formula; space group; method; result
As2CdSr2; Cmc21; the Wannier-Mott model (on r²SCAN's masses and permittivity); "effective Bohr radius of the Mott-Wannier exciton 51.7 Å; exciton binding energy Eb (Wannier–Mott model) 0.016 eV"
BaTl3; P63/mmc; isotropic Eliashberg theory in PBEsol; superconducting transition temperature from isotropic Eliashberg theory 2.0 K